{"formula": "KTlO2", "sg": "Fd-3m", "xc": "PET-OMat-S (machine-learned potential)", "Hill-averaged shear modulus GH [GPa]": 6.97, "Hill Young's modulus EH [GPa]": 19.86, "c11 [GPa]": 44.92, "c12 [GPa]": 42.92, "c44 [GPa]": 18.72}